Computed values

According to r²SCAN, neutral antisite niobium on the titanium sublattice (Nb$_{\mathrm{Ti}}$) in monoclinic MoNbTiSi$_{6}$ (P2) (supercell of 36 atoms) has an average nearest-neighbor outward relaxation at the defect site of 0.017 Å and a largest host-atom relaxation distance of 0.033 Å.

At the MS2 level, a substitutional magnesium impurity at the indium site (Mg$_{\mathrm{In}}$) in orthorhombic Bi$_{2}$InTl (Pmma) (with 25% magnesium) shows a D(E) averaged from about 0.4 eV below to about 0.4 eV above E$_{F}$ of 0.495 states/eV per atom.